DFT results

Within DD-PBE0 on HSE06 geometries, a B atom occupying a Ga lattice site next to an interstitial F atom in wurtzite gallium(III) nitride (charge 0, spin 1/2, about Cs symmetry, nucleus: F with 1 B at 1.38 Å, part of the defect, 2.0 Å from the atom with the most spin) is found to have an isotropic part of the fluorine-19 hyperfine coupling of 982 MHz, an anisotropic ¹⁹F hyperfine constant b (A∥ = a + 2b) of 105 MHz and a Voronoi atomic spin population ρ of 0.062 electrons.